When an O atom (bonded to 1 In and 2 Zn; 1.51 Å from the defect) at interstitial H (charge +1; as a hydroxyl; nearest metals Zn at 2.3 Å, Zn at 2.3 Å, Zn at 2.5 Å, Zn at 2.5 Å and In at 2.6 Å) in amorphous In-Zn mixed oxide with a molar In-to-Zn ratio of 1:3 is calculated with LAK on r²SCAN geometries (remark: such values missed their lab check; a learned potential made the glass), the nuclear quadrupole coupling constant C_Q of ¹⁷O is 3.26 MHz.
We ran LAK on r²SCAN geometries on an O atom (bonded to 2 In, 1 Ga and 1 Zn; 3.56 Å from the defect) at interstitial H (charge +1; as a hydroxyl; nearest metals Ga at 2.4 Å, Ga at 2.5 Å, In at 2.7 Å, Ga at 2.8 Å and In at 3.5 Å) in low-density non-crystalline InGaZnO<sub>4</sub> (mass density 5.53 g/cm³) (remark: such values missed their lab check; a learned potential made the glass) and found that its nuclear quadrupole coupling constant C_Q of ¹⁷O is -2.17 MHz.